{"formula": "V_O near the orthorhombic HfO2(100)/amorphous SiO2 interface", "case": "3.0 Å into the orthorhombic HfO2 from interface 1, total charge 0, reaction: among the atoms of the O vacancy + H2, a step that breaks Hf-H and forms Hf-H and Hf-H", "xc": "HSE", "remark": "one path at one site in one model; not checked against measurements", "final-state energy on the reaction path, measured from the unreacted neutral site and isolated H2 [eV]": -0.99}